First-principles data

We ran DFT-r2SCAN on glide on (111) with slip vector 1/6[11-2] in cubic GaAs (gallium arsenide) (F-43m, no. 216) (glide set, on the plane adjacent to a pre-existing intrinsic stacking fault, as in twinning) and found that its magnitude of the slip vector is 2.314 angstrom.
When glide on (111) with slip vector 1/2[1-10] in cubic TaC (tantalum carbide) (Fm-3m, no. 225) is calculated with DFT-r2SCAN, the magnitude of the slip vector is 3.155 angstrom.
When glide on (111) with slip vector 1/6[11-2] in cubic BN (boron nitride) (F-43m, no. 216) (glide set, εzz = +3% with z normal to the slip plane, energies as enthalpies at the resulting constant σzz) is calculated with DFT-r2SCAN, the magnitude of the slip vector is 1.474 angstrom.
We ran DFT-r2SCAN on glide on (111) with slip vector 1/2[1-10] in cubic InP (indium phosphide) (F-43m, no. 216) (glide-type plane, not shuffle) and found that its magnitude of the slip vector is 4.177 angstrom.